DFT results

AM05 predicts that BiSnCd$_{2}$Au (space group P3m1) has a reflectance at 589 nm of 82.71 %, a refractive index at 589 nm of 1.344, an extinction coefficient at 589 nm of 5.060, a refractive index at 193 nm of 0.523 and an extinction coefficient at 193 nm of 1.611. DFT-PBEsol predicts that tetracobalt nitride (Co$_{4}$N) (space group Pm$\bar{3}$m) has a refractive index at 589 nm of 2.499, a refractive index at 193 nm of 1.809 and an extinction coefficient at 193 nm of 1.984. DFT-PBEsol gives Fe$_{2}$CoMo (space group P4/mmm) a density of states within about 0.2 eV of the Fermi level of 1.022 states/eV per atom, a mean Fermi velocity of 2.941 10⁵ m/s, a spin polarisation near the Fermi level of -29.20 % and a largest spin moment on one atom of 0.644 μB. DFT-HSE06 gives HgSr$_{2}$PAs (space group Cmc2$_{1}$) a calculated band gap of 0.91 eV. PET-OMat-S (machine-learned potential) gives LiAgHgSnS3Te (space group Cm) a transverse speed of sound in a polycrystal of 1.559 km/s and an elastic Debye temperature of 173.8 K. EAM (force field) gives AlCu$_{2}$Pd (space group P4/mmm) (remark: doubtful: it relaxed to a cell whose proportions differ from the given one's by over 8%) a volume of 14.0 Å³ per atom. DFT-PBEsol predicts that ordered Hf$_{0.5}$Ti$_{0.5}$O$_{2}$ (space group Cmmm) has a calculated band gap of 2.11 eV. In the lab, Hf0.5Ti0.5O2 (orthorhombic, Pbcn) shows an optical gap of 3.42 eV (film, annealed, indirect allowed transition, XPS Hf:Ti 0.38:0.62, optical absorption). WC gives TlKO (space group C2/m) (under uniaxial strain of -2.4% in the [010] direction) a hole mass (harmonic mean over directions) of 1.503 m_e, an energy relative to the unstrained cell of 2.185 meV/atom and a uniaxial stress, positive in tension of -1.284 GPa.